Calculated properties

formula & space group & case & functional & remark & eQV_zz/h at the ⁷⁵As nucleus [MHz] & Voronoi spin population of the atom [electrons] & p-projected spin magnetization within the atom's PAW sphere [electrons] \\
\hline
zinc-blende gallium arsenide & F-43m & Pt atom occupying a Ga lattice site (Pt$_{Ga}$), charge 0, spin 3/2, about Td symmetry, nucleus: As with 4 Ga at 2.45 to 2.46 Å, 10.12 Å from the atom with the most spin, mean of 12 alike & HSE & the ground state is unsure & 1.13 & 0.007 & 0.004 \\